Computed values

At the DFT (r2SCAN) level, Rh_{Mg}⁰ in MgMnRh₂ (P4/mmm) (relative to the pure elements, supercell of 32 atoms) shows a defect formation energy of 2.04 eV.
According to SevenNet-l3i5 (machine-learned potential), Oᵢ⁰ in AuSnSb₂ (I4̄2d) (relative to the pure elements, supercell of 32 atoms) has a defect formation energy of -1.51 eV.
At the DFT-PBEsol level, Sb_{Cu}⁰ (site 1 of 2) in Pd₅Cu₂Sb (Fmmm) (relative to the pure elements, supercell of 32 atoms) shows a defect formation energy of -0.85 eV.
At the DFT-PBEsol level, a neutral Zr vacancy in ZrTiSi (P31m) (27-atom cell, from the pure elements) shows a defect formation energy of 4.75 eV.
At the DFT (LDA) level, Heᵢ⁰ in Ba₈Bi₅Se (I4̄) (relative to the pure elements, supercell of 28 atoms) (remark: doubtful: it includes the strain energy of another functional's geometry) shows a defect formation energy of 0.35 eV.
At the DFT (r2SCAN) level, v_{W}⁰ (site 1 of 2) in TiTaW₂Co₁₂ (Amm2) (relative to the pure elements, supercell of 32 atoms) (remark: doubtful: the cells may be in different spin or electronic states, so their differences needn't come from the stated change) shows a defect formation energy of 1.52 eV.
According to DFT (r2SCAN), Ti_{Te}⁰ in TiSbTe (C2/m) (relative to the pure elements, supercell of 30 atoms) has a defect formation energy of 2.66 eV.
According to DFT-PBEsol, Ni_{Fe}⁰ in Fe₄Pt₄Ni₅ (P1̄) (relative to the pure elements, supercell of 26 atoms) (remark: doubtful: it relaxed to a cell whose proportions differ from the given one's by over 8%) has a defect formation energy of 0.13 eV.
At the PET-MAD-S 1.6 (machine-learned potential) level, v_{Zn}⁰ (site 1 of 2) in HfTiIr₄Zn₂ (P4/mmm) (relative to the pure elements, supercell of 32 atoms) shows a defect formation energy of 1.90 eV.
According to r2SCAN+rVV10, a neutral Ga vacancy in FeNi6Ga (P4/mmm) (32-atom cell, from the pure elements) has a defect formation energy of 3.00 eV.
According to DFT-PBEsol, v_{Ni}⁰ in La₂Ni₂GeSi (P4mm) (relative to the pure elements, supercell of 24 atoms) has a defect formation energy of 1.47 eV.
At the PET-MAD-S 1.6 (machine-learned potential) level, v_{Ga}⁰ in YGa₃ (Pm3̄m) (supercell of 32 atoms, under yttrium-rich conditions) shows a defect formation energy of 0.13 eV.
At the MACE-MPA-0 (machine-learned potential) level, Fe_{Nb}⁰ (site 1 of 5) in Nb₁₄WFe (P4/mmm) (relative to the pure elements, supercell of 32 atoms) shows a defect formation energy of 0.26 eV.
According to DFT-PBEsol, v_{Ti}⁰ (6-fold site) in Ba₂Ti₅O₉ (P4/mmm) (relative to the pure elements, supercell of 32 atoms) has a defect formation energy of 7.96 eV.
At the DFT-PBEsol level, v_{Se}⁰ in CuAl₂Se₄ (P4̄2m) (relative to the pure elements, supercell of 28 atoms) shows a defect formation energy of 1.67 eV.
At the PET-OMat-S (machine-learned potential) level, Ni_{Si}⁰ (next to 3 Ni, 1 Ru and 6 Si) in RuPtNi₂Si₈ (P1̄) (relative to the pure elements, supercell of 36 atoms) shows a defect formation energy of -0.19 eV.
At the DFT (LDA) level, v_{Nb}⁰ in Ba₂TiNbO₆ (Fm3̄m) (relative to the pure elements, supercell of 40 atoms) (remark: doubtful: it includes the strain energy of another functional's geometry) shows a defect formation energy of 7.42 eV.
According to DFT (r2SCAN), In_{Y}⁰ in Y₂Cu₃InGa₄ (P4̄m2) (relative to the pure elements, supercell of 30 atoms) has a defect formation energy of 3.46 eV.
At the MACE-MPA-0 (machine-learned potential) level, v_{Se}⁰ (site 2 of 5) in Cd₃Zn₃SSe₅ (P3m1) (relative to the pure elements, supercell of 36 atoms) shows a defect formation energy of 2.99 eV.
According to DFT (r2SCAN), Cᵢ⁰ in Ti₃Pt₂PdZnIn₂ (Amm2) (relative to the pure elements, supercell of 27 atoms) has a defect formation energy of 1.03 eV.
At the AM05 level, Fᵢ⁰ in SnSi₁₁ (C222) (supercell of 24 atoms, under tin-rich conditions) shows a defect formation energy of -1.84 eV.
According to r2SCAN+rVV10, a neutral F vacancy (site 2 of 2) in post-perovskite NaZnF3 (Cmcm) (30-atom cell, from the pure elements) (remark: doubtful: it includes the strain energy of another functional's geometry) has a defect formation energy of 5.98 eV.
According to OFR2, Te_{Sc}⁰ in Sc₂SbTe (R3̄m) (relative to the pure elements, supercell of 28 atoms) (remark: doubtful: it includes the strain energy of another functional's geometry) has a defect formation energy of 2.86 eV.
According to r2SCAN+rVV10, Ta_{Fe}⁰ in TiTaFeCo (F4̄3m) (relative to the pure elements, supercell of 32 atoms) (remark: doubtful: it includes the strain energy of another functional's geometry) has a defect formation energy of 1.22 eV.
At the DFT-PBEsol level, v_{Ga}⁰ (next to 1 N) in Ga₂Al₂NP₃ (P1) (relative to the pure elements, supercell of 32 atoms) shows a defect formation energy of 3.07 eV.
According to DFT-PBEsol, v_{Te}⁰ (next to 4 Cd) in Cd₂Hg₃Se₂Te₃ (Cm) (relative to the pure elements, supercell of 30 atoms) has a defect formation energy of 2.43 eV.
According to PET-OMat-S (machine-learned potential), v_{Se}⁰ (next to 2 Cd, 1 Mg and 1 Zn) in Mg₃Cd₃Zn₂Se₈ (P4̄) (relative to the pure elements, supercell of 32 atoms) has a defect formation energy of 2.71 eV.
At the optPBE-vdW level, v_{Hf}⁰ (next to 2 C and 2 N) in Hf₈C₂N₃ (C2/m) (relative to the pure elements, supercell of 26 atoms) (remark: doubtful: it includes the strain energy of another functional's geometry) shows a defect formation energy of 4.48 eV.
According to hybrid DFT (HSE06), Te_{Sc}⁰ (5-fold site) in Sc₈P₃Te₃S (R3̄m) (relative to the pure elements, supercell of 30 atoms) (remark: doubtful: it includes the strain energy of another functional's geometry) has a defect formation energy of -1.33 eV.
According to MS1, v_{Si}⁰ in Lu₂Si₂O₇ (P4₁2₁2) (relative to the pure elements, supercell of 44 atoms) (remark: doubtful: the cell isn't fully relaxed) has a defect formation energy of 12.48 eV.
According to rVV10, v_{S}⁰ (site 1 of 3) in Sn₄S₃Se₂Te₃ (P3m1) (relative to the pure elements, supercell of 36 atoms) (remark: doubtful: a reported test of magnetic order or of stability may not show what is said of it) has a defect formation energy of 0.24 eV.
According to DFT (r2SCAN), a neutral Mg vacancy in Mg2ZrPt9 (P4/mmm) (24-atom cell, from the pure elements) has a defect formation energy of 3.42 eV.